compound & space group & case & functional & remark & result \\
\hline
surface reaction Al(N(CH3)2)3F(ads) → Al(N(CH3)2)3(ads) + F(ads) on Al3Ti(110) with Al termination & - & - & harmonic transition-state theory on r²SCAN+rVV10//rev-vdW-DF2 & the same calculation in rev-vdW-DF2 missed its lab check on barriers & log10 k_fwd (s⁻¹) at 200 °C 8.1; log10 k_fwd (s⁻¹) at 300 °C 9.1; log10 k_fwd (s⁻¹) at 400 °C 9.8; lg(k_rev/s⁻¹) at 300 °C, site-normalised, unit coverages 7.6 \\
pristine C54 TiSi2(001) & - & surface Ti atom (bonded to 7 Si, and to Ga and C of the adsorbate; level with the adsorbate-free surface's top heavy atom) beside reacted GaMe3 (split into C2H6Ga (on Si and Ti) and CH3 (on Si and Ti)), surface coverage 0.64 nm⁻² & r²SCAN ΔSCF on r²SCAN+rVV10 geometries & its lab check passed, but had no case like this; the thin slab distorts; the surface is metastable, as it has a lower form; its calibration, in a metal, may not carry over; other products may be lower & Fermi-referenced Ti 2p3/2 XPS binding energy calibrated to a single measured peak 453.97 eV \\
L12 Ir3Sc & - & r2SCAN-relaxed structure & LAK & - & average Fermi velocity 5.25 ×10⁵ m/s \\
CH3NCH* → CH3NC* + H* on Mo(321) & - & - & RPBE//rev-vdW-DF2 & not checked against measurements & reaction energy E_rxn, non-interacting separate adsorbates -0.43 eV \\
Li2RhGa & F-43m & (110) top surface, current in that plane and perpendicular to [1-10], single crystal with fully diffuse surfaces & r²SCAN + a Boltzmann size-effect model & not checked against measurements; its bulk resistivity comes from a calculation that missed its lab check & thin-film resistivity at 295 K and 5 nm thickness 17.3 uOhm cm; thin-film resistivity at 295 K and 10 nm thickness 13.1 uOhm cm; thin-film resistivity at 295 K and 20 nm thickness 10.6 uOhm cm \\
regular Si-O bond near the a-La2O3/a-SiO2 interface & - & 2.7 Å into the amorphous SiO2 from interface 1, total charge 0, reaction: Si-O + H2 → Si-H + H-O & RPBE & one path at one site in one model; may include a change elsewhere in the stack; not checked against measurements & forward reaction barrier 1.76 eV; activation energy for the reverse reaction, E_a,r 1.71 eV; ΔE = E_final − E_initial 0.05 eV \\
W at the coincidence interface of Mo(110) with O-terminated α-quartz SiO2(0001) & - & substituting on the most open Mo site, one solute atom per 1.19 nm², matched at 17:6 surface cells, rotated by 4.7°, SiO2 strained by -0.9% and -4.3% & r²SCAN & not checked against measurements; an idealized interface, with no sites tried inside the SiO2; the partner has distorted & solute segregation energy, referenced to a substitutional site in bulk Mo (negative values favour segregation) 0.05 eV \\
TaBr2 adsorbed on Al-terminated Al3Ta(110) & - & - & RPBE//rev-vdW-DF2 & the same calculation in rev-vdW-DF2 missed its lab check & formation energy w.r.t. Ta(s) + HBr(g) + H2(g) -1.93 eV \\
reactant complex of the gas-phase abstraction Ta((CH3)3CN)(N(CH3)2)3 + H → Ta(CH3C(CH2)(CH3)N)(N(CH3)2)3 + H2 & - & S = 1/2 & ωB97X-D3(BJ) & - & entropy minus the summed entropies of the isolated reactants, all at 1 bar and 298 K -87.6 J/(mol K); length of the additional Ta-H bond between the two reactants 1.81 Å; bond order (Mayer) of the additional Ta···H bonding interaction between the reactants 0.98; total Hirshfeld charge of the reactant 1 fragment 0.16 e; sum of atomic spin populations over the first reactant 1.00 \\
gaseous COBr2⁺ & - & doublet, in loosely held pieces, cation of: carbonyl bromide & ωB97X-D3(BJ) & - & zero-point energy correction 0.245 eV \\
a-SiO2 (4.1 OH/nm²) & - & butanethiol adsorbed, A = 1.45 nm² per cell & HSE06-D3(BJ)//r²SCAN+rVV10 & not checked against measurements; one patch of a glass that a learned potential made; the slab has a lower form & non-dissociative adsorption energy (negative if bound) -1.03 eV \\
Ni(acac) adsorbed on Al/Ni-terminated NiAl(110) precovered with 6.4 O per nm² & - & 0.94 nm² cell, acac: acetylacetonate & optB88-vdW//rev-vdW-DF2 & the same calculation in rev-vdW-DF2 missed its lab check on clean surfaces; the surface itself rearranges; the search may have missed a lower arrangement of the layer & ΔE_form (ref. Ni(s), CH4(g), H2O(g), H2(g)) 3.91 eV; change in adsorption energy relative to the clean surface (positive = weaker binding) -0.50 eV \\
the reaction Al(N(CH3)2)(Me-amd)* → Al(Me-amd)* + N(CH3)2* on Al/Rh-terminated RhAl(110) & - & Me-amd: N,N'-dimethylacetamidinate & RPBE//rev-vdW-DF2 & - & intrinsic activation energy of the surface step, from the adsorbed reactant 0.88 eV \\
MeOH adsorbed on bare Si(100), with buckled dimers (p(2×2)) & - & molecularly adsorbed at 0.85 per nm² & CCSD(T)-corrected RPA+rSE//r²SCAN+rVV10 & this method missed its lab check & adsorption energy, negative when adsorption is favourable -1.19 eV \\
HfF4 on p(2×1)-O/W(110), 0.5 ML O in threefold hollows & - & molecularly adsorbed at 0.88 per nm² & r²SCAN+rVV10 & - & net charge of the adsorbed species by Bader partitioning -0.07 e; adsorbate-induced work-function shift, Δφ 0.64 eV \\
IrO2 (iridium(IV) oxide) & P42/mnm & Ir-site Ru (Ru(Ir)), chemical potentials bounded by the elemental phases or spontaneous vacancy formation, competing compounds not considered & PBEsol on r²SCAN geometries & not checked against measurements & heat of solution of bulk ruthenium at the Ir-rich limit -0.80 eV; heat of solution of bulk ruthenium at the O-rich limit -3.45 eV \\